Computed values

Formula, System, Theory, net spin magnetization summed over all Hf sites [electrons], net spin magnetization summed over all O sites [electrons], net spin magnetization summed over all Sn sites [electrons], net spin magnetization summed over all Y sites [electrons]
baddeleyite-type hafnium dioxide, "Sn replacing Hf next to Y replacing Hf (Sn_Hf–Y_Hf), q = 0, S = 1/2, approximately C1 symmetry", r2SCAN on HSE06 geometries, -0.02, 1.02, -0.01, 0.01